DFT results

Within r²SCAN ΔSCF on HSE06 geometries, the mean line of the regular Ga atoms inside the GaN in a stack of SiO2 on GaN(1-100) (remark: one small model of the interface) is found to have a Ga 2p binding energy relative to gas-phase GaCl$_{3}$ (solid referenced to the GaN valence band maximum, gas to the vacuum level) of -10.53 eV.
Within HSE06 ΔSCF, the mean line of the regular Ga atoms inside the amorphous InGa3Zn2O8 in a stack of all-amorphous HfO$_{2}$-on-InGa$_{3}$Zn$_{2}$O$_{8}$ stack (remark: one small model of the interface) is found to have a Ga 2p binding energy relative to gas-phase GaCl$_{3}$ (solid referenced to the valence band maximum of amorphous InGa$_{3}$Zn$_{2}$O$_{8}$, gas to the vacuum level) of -11.01 eV.
Within r²SCAN ΔSCF on HSE06 geometries, the mean line of the regular Ga atoms inside the amorphous InGa3Zn2O8 in a stack of amorphous Al2O3 on amorphous InGa3Zn2O8 (remark: one small model of the interface) is found to have a Ga 2p binding energy relative to gas-phase GaCl$_{3}$ (solid referenced to the valence band maximum of amorphous InGa$_{3}$Zn$_{2}$O$_{8}$, gas to the vacuum level) of -10.27 eV.
The mean line of the regular Ga atoms inside the In0.5Ga0.5P in a stack of epitaxial In$_{0.5}$Ga$_{0.5}$P on GaAs(001) with no misfit strain relaxation was studied in r²SCAN ΔSCF on HSE06 geometries (remark: one small model of the interface; the alloy is an ordered stand-in; includes this model's interface dipole), where its Ga 2p binding energy relative to gas-phase GaCl$_{3}$ (solid referenced to the GaAs valence band maximum, gas to the vacuum level) equals -9.27 eV.
The mean line of the regular Ga atoms inside the GaAs in a stack of epitaxial Al$_{0.25}$Ga$_{0.75}$As on GaAs(001) with no misfit strain relaxation was studied in r²SCAN ΔSCF on HSE06 geometries (remark: one small model of the interface; the alloy is an ordered stand-in), where its Ga 2p binding energy relative to gas-phase GaCl$_{3}$ (solid referenced to the GaAs valence band maximum, gas to the vacuum level) equals -9.43 eV.
Within r²SCAN ΔSCF on HSE06 geometries, the mean line of the regular Ga atoms inside the β-Ga2O3 in a stack of amorphous SiO2 on β-Ga2O3(010) (remark: one small model of the interface) is found to have a difference of the Ga 2p binding energy from that of gaseous GaCl3 (the solid's counted from the valence band maximum of β-Ga2O3, and the gas's from the vacuum level) of -10.77 eV.
Within HSE06 ΔSCF, the mean line of the regular Ga atoms inside the GaN in a stack of Al2SiO5 on GaN(0001) (remark: one small model of the interface) is found to have a Ga 2p binding energy relative to gas-phase GaCl$_{3}$ (solid referenced to the GaN valence band maximum, gas to the vacuum level) of -11.12 eV.
Within PBEsol ΔSCF on HSE06 geometries, the mean line of the regular Ga atoms inside the Al0.25Ga0.75N in a stack of SiO$_{2}$/Al$_{0.25}$Ga$_{0.75}$N stack with interfaces on the polar Al$_{0.25}$Ga$_{0.75}$N faces (remark: one small model of the interface) is found to have a Ga 2p binding energy relative to gas-phase GaCl$_{3}$ (solid referenced to the Al$_{0.25}$Ga$_{0.75}$N valence band maximum, gas to the vacuum level) of -10.31 eV.